PET-MAD-S 1.6 (machine-learned potential) run on InAl2Sb3 in P3m1, #156 finished: bulk modulus B = 48 GPa
SevenNet-0 (machine-learned potential) run on Pt2GaSb in Pmn21, #31 finished: bulk modulus B = 124 GPa
PBEsol run on gamma′-TaCo3 finished: bulk modulus B = 274 GPa
Stillinger-Weber (force field) run on Cd2SeTe in P3m1, #156 finished: bulk modulus B = 47 GPa